r2SCAN + T-matrix and Boltzmann transport run on 3C-SiC (space group F-43m, cubic), Ag(C) center, 1×10²⁰ cm⁻³ of defects in the +3 charge state, neglecting phonon-carrier scattering (remark: this method missed its lab check on dopants that give free carriers; the defect's scattering is probably a little low) finished: drop in κ_lat at T = 300 K = 63 %, extra thermal resistivity at T = 300 K = 3.4 m K/kW